According to r²SCAN, the (215) surface of TiV2Ru2 in I4/mmm has a work function φ of 3.96 eV.